Calculations on the reaction Et2S → C4H9S* + H* (by C-H scission; Et2S = diethyl sulfide) on clean W(110) surface (slab cell with a surface area of 1.13 nm²) with r²SCAN+rVV10 yield a Bader charge of the reacting W atom at the transition state of 0.26 e, a Bader charge of the reacting C atom at the transition state of -0.21 e and a Bader charge of the reacting H atom at the transition state of -0.16 e.